First-principles data

With r2SCAN+rVV10, we obtain for the reaction Si-Si + HCl → Si-Cl + H-Si of one molecule with one Si-Si bond in a-SiOₓ (x = 1.75, Si40O70 model) (final state, representative 2.38 Å Si–Si bond, attacked Si with 3 O + 1 Si neighbours, leaving Si with 3 O + 1 Si neighbours at 107°, 108°, 118° to the bond) (remark: the glass is a bond-switching model) a distance between the attacked and leaving Si atoms of 3.41 angstrom, a d(Si–Cl) between the attacked atom and the Cl from the molecule of 2.04 angstrom, a separation of the migrating hydrogen from the molecule-derived chlorine of 2.68 angstrom and a d(Si_leaving–H_transferred) of 1.44 angstrom.